{"compound": "monoclinic Al₇BN₈", "space_group": "Cm, No. 8", "system": "Er substituting for B, atomically ordered alloy", "method": "DFT-r2SCAN", "remark": "this charge state isn't settled", "nearest-neighbour distance dNN of Er (neighbour: N), charge -2 [Å]": 2.15, "Δr(Er) from the lattice site, q = -2 [Å]": 0.16}